Computed values

Within r²SCAN with semicore states, an O atom (bonded to 3 Ga at 1.87 to 1.98 Å) in amorphous gallium zinc oxide with an atomic Ga:Zn ratio of 5:1 (defect-free, melt-quenched sample 7) (remark: such values missed their lab check; a learned potential made the glass) is found to have a ¹⁷O quadrupole coupling C_Q (eQV_zz/h) of 4.43 MHz.
Within r²SCAN, an O atom (neighbours Ga at 1.82 Å (which has 4 O), Zn at 1.92 Å (4 O), In at 2.10 Å (4 O); 2.59 Å from the defect) at an O vacancy with one H 2.1 Å away (charge -1; as H on metal; the missing O was bonded to 2 In, 1 Ga and 1 Zn; the metals nearest to the vacant site are In at 1.3 Å, In at 2.1 Å, Ga at 2.3 Å, Zn at 2.7 Å and Ga at 3.4 Å) in amorphous phase of InGaZnO$_4$ (3 K/ps quench) (remark: such values missed their lab check; a learned potential made the glass; metals trap two of the electrons, and in HSE06 such forms are almost never as stable as charge +1) is found to have a ¹⁷O quadrupole coupling C_Q (eQV_zz/h) of 4.77 MHz and an EFG asymmetry parameter η of 0.50.
Within HSE06 on r²SCAN geometries, an O atom (bonded to 3 In and 1 Zn; 2.67 Å from the defect) at interstitial H (charge +1; as a hydroxyl; nearest metals Zn at 2.4 Å, Ga at 2.5 Å, In at 2.6 Å, In at 2.8 Å and In at 2.9 Å) in amorphous In-Ga-Zn oxide (In:Ga:Zn = 4:1:1) (remark: such values missed their lab check; a learned potential made the glass) is found to have a ¹⁷O quadrupole coupling C_Q (eQV_zz/h) of -1.75 MHz.
Within HSE06 on r²SCAN geometries, an O atom (bonded to 4 In; 2.60 Å from the defect) at interstitial H (charge +1; as a hydroxyl; nearest metals Zn at 2.3 Å, In at 2.6 Å, In at 2.7 Å, In at 2.7 Å and In at 2.8 Å) in amorphous indium zinc oxide with an atomic In:Zn ratio of 2:1 (remark: such values missed their lab check; a learned potential made the glass; the structure isn't a minimum in HSE06) is found to have a ¹⁷O quadrupole coupling C_Q (eQV_zz/h) of 3.26 MHz.
An O atom (bonded to 2 In, 1 Ga and 1 Zn; to 1 In, 2 Ga and 1 Zn without the defect; 2.05 Å from the defect) at an O vacancy with one H 6.8 Å away (charge +1; as H on metal; the missing O was bonded to 2 In, 1 Ga and 1 Zn; the metals nearest to the vacant site are Zn at 1.9 Å, In at 1.9 Å, Ga at 2.3 Å, In at 2.5 Å and In at 3.4 Å) in non-crystalline In–Ga–Zn oxide with [In]:[Ga]:[Zn] = 3:2:1 was studied in HSE06 on r²SCAN geometries (remark: such values missed their lab check; a learned potential made the glass; includes a lasting rearrangement of the glass), where its ¹⁷O quadrupole coupling C_Q (eQV_zz/h) equals 1.57 MHz.
Within LAK on r²SCAN geometries, an O atom (bonded to 1 In, 1 Ga and 2 Zn; 3.25 Å from the defect) at an O vacancy holding one H (charge -1; as H on metal; the missing O was bonded to 1 In, 1 Ga and 1 Zn; nearest metals Zn at 1.7 Å, Ga at 1.9 Å, In at 2.6 Å, Ga at 3.0 Å and Ga at 3.4 Å) in non-crystalline In–Ga–Zn oxide with [In]:[Ga]:[Zn] = 1:2:1 (remark: such values missed their lab check; a learned potential made the glass; it may ionize in a larger cell; metals trap two of the electrons, and in HSE06 such forms are almost never as stable as charge +1) is found to have a ¹⁷O quadrupole coupling C_Q (eQV_zz/h) of 2.95 MHz.
An O atom (bonded to 3 Ga; 3.68 Å from the defect) at interstitial H (charge -1; as a hydroxyl; nearest metals Ga at 2.4 Å, Ga at 2.5 Å, Ga at 2.5 Å, In at 2.9 Å and Ga at 3.2 Å) in amorphous indium gallium oxide with an atomic In:Ga ratio of 1:2 was studied in LAK on r²SCAN geometries (remark: such values missed their lab check; a learned potential made the glass; metals trap two of the electrons, and in HSE06 such forms are almost never as stable as charge +1), where its ¹⁷O quadrupole coupling C_Q (eQV_zz/h) equals 4.85 MHz.
Within r²SCAN, an O atom (neighbours Ga at 1.86 Å (which has 4 O), In at 2.13 Å (4 O), In at 2.19 Å (5 O); 1.49 Å from the defect) at an O vacancy (charge +2; the missing O was bonded to 2 In and 1 Ga; nearest metals Ga at 1.8 Å, In at 2.4 Å, In at 2.6 Å, Zn at 3.2 Å and In at 3.5 Å) in non-crystalline In–Ga–Zn oxide with [In]:[Ga]:[Zn] = 5:1:6 (remark: such values missed their lab check; a learned potential made the glass) is found to have a ¹⁷O quadrupole coupling C_Q (eQV_zz/h) of 5.88 MHz and an EFG asymmetry parameter η of 0.30.
An O atom (bonded to 3 Ga and 1 Zn at 1.87 to 2.27 Å) in amorphous gallium zinc oxide with an atomic Ga:Zn ratio of 1:1 (defect-free, melt-quenched sample 4) was studied in LAK on r²SCAN geometries (remark: such values missed their lab check; a learned potential made the glass), where its ¹⁷O quadrupole coupling C_Q (eQV_zz/h) equals 2.93 MHz.
Within LAK on r²SCAN geometries, an O atom (bonded to 1 In and 3 Zn; 3.34 Å from the defect) at an O vacancy holding two H (charge +2; as one H on metal and a hydroxyl; the missing O was bonded to 3 In and 1 Zn; nearest metals Zn at 1.9 Å, In at 2.1 Å, In at 2.2 Å, Ga at 3.7 Å and In at 3.8 Å) in amorphous In-Ga-Zn oxide (In:Ga:Zn = 2:1:2) (remark: such values missed their lab check; a learned potential made the glass) is found to have a ¹⁷O quadrupole coupling C_Q (eQV_zz/h) of 2.58 MHz.
An O atom (bonded to 1 In and 3 Zn; 3.45 Å from the defect) at interstitial H (charge +1; as a hydroxyl; nearest metals Ga at 2.4 Å, In at 2.5 Å, Zn at 2.6 Å, Zn at 2.7 Å and In at 3.2 Å) in non-crystalline In–Ga–Zn oxide with [In]:[Ga]:[Zn] = 2:1:3 was studied in r²SCAN (remark: such values missed their lab check; a learned potential made the glass; includes a lasting rearrangement of the glass), where its ¹⁷O quadrupole coupling C_Q (eQV_zz/h) equals 2.92 MHz and its EFG asymmetry parameter η equals 0.86.
An O atom (neighbours Ga at 1.84 Å (which has 4 O), Zn at 1.93 Å (4 O), Zn at 2.03 Å (5 O), Zn at 2.04 Å (4 O); 3.05 Å from the defect) at interstitial H (charge -1; as H on metal; nearest metals Zn at 1.7 Å, Zn at 1.8 Å, Zn at 2.9 Å, Zn at 3.0 Å and Ga at 3.1 Å) in amorphous Ga-Zn oxide (Ga:Zn = 1:5) was studied in r²SCAN (remark: such values missed their lab check; a learned potential made the glass; usually not the lowest form at this charge), where its ¹⁷O quadrupole coupling C_Q (eQV_zz/h) equals 2.83 MHz and its EFG asymmetry parameter η equals 0.72.